Computed values

optB86b-vdW predicts that Sn₅SbTe₄ (space group I4/mmm) has a ΔHf of -0.23 eV/atom.
r2SCAN, with independent particles gives LaNi₅Si₂ (space group Immm) a film extinction coefficient at 248 nm of 1.78 and a real part of the film's complex refractive index at 248 nm of 1.98.
HSE06 predicts that silver diphosphide (space group P2₁/c) has a ΔHf of -0.07 eV/atom. Experimentally, it has a formation enthalpy of -10.7 kcal/mol (298 K).
r2SCAN+U predicts that Sr6Y3Cu8FeO22 (space group Pmm2) has a ΔHf of -2.13 eV/atom.
r2SCAN+rVV10 predicts that ordered Mg₀.₇₅Cd₀.₂₅Te (space group P-43m) has a static relative permittivity of 7.9.
r²SCAN gives Sc₂SiTe (space group P6₃/mmc) (temperature: 300) (remark: without scattering by electrons; metallic, and in good metals electrons carry most of the heat; the lattice part leaves out scattering by electrons, so may be too high) a largest eigenvalue of κ_lat (r2SCAN, phonon BTE, T = 300 K) of 8.07 W/(m·K), a κL (avg., isotopically pure, 300 K, r2SCAN-BTE) of 8.29 W/(m·K), an a-axis lattice thermal conductivity at 300 K (r2SCAN, phonon BTE) of 8.07 W/(m·K), a κL along b at 300 K (r2SCAN, phonon BTE) of 8.07 W/(m·K) and a lattice contribution to the c-axis thermal conductivity at 300 K from Boltzmann transport theory at the r2SCAN level of 7.70 W/(m·K).
r2SCAN+U+rVV10 predicts that NaMn₃Br₈ (space group C2/m) has a shear modulus G of 10 GPa and a tensile modulus of 25 GPa.
r²SCAN predicts that L21 Fe₂TiSn has a maximum local magnetic moment of 2.19 μ_B, a saturation magnetic polarisation Js of 0.00 T and an abs(P(EF)) of 0.00 %.